Computed values

When an α-PbO2-type TiO2 supercell of 16 formula units with 2 Ti replaced by In and another 1 by W (lowest arrangement found, stress-free, space group P1) is calculated with r²SCAN+rVV10 (remark: not checked against measurements; the α-PbO2-type cell's phonons weren't tested), the mean bond length of Ti is 1.937 Å, the effective coordination number of Ti is 5.4, the mean bond length of W is 1.895 Å, the effective coordination number of W is 5.6, the mean bond length of In is 2.130 Å and the effective coordination number of In is 5.9.
When TiO2:Mg,W (rutile, 1 Mg_Ti + 1 W_Ti in 16 f.u.) (lowest arrangement found, stress-free, space group Fmm2) is calculated with r²SCAN+rVV10 (remark: not checked against measurements), the mean bond length of Ti is 1.952 Å, the shortest bond of Ti is 1.848 Å, the effective coordination number of Ti is 5.9, the largest displacement of Ti from its ideal site is 0.11 Å, the mean bond length of W is 1.910 Å and the shortest bond of W is 1.854 Å.
We ran r²SCAN+rVV10 on anatase-phase TiO2 with tungsten substituting for 2 of the titanium atoms and 1 titanium vacancy in 16 formula units (lowest arrangement found, stress-free, space group C2) (remark: not checked against measurements) and found that its mean bond length of Ti is 1.942 Å, its shortest bond of Ti is 1.804 Å, its effective coordination number of Ti is 5.8, its largest displacement of Ti from its ideal site is 0.12 Å, its mean bond length of W is 1.871 Å and its shortest bond of W is 1.760 Å.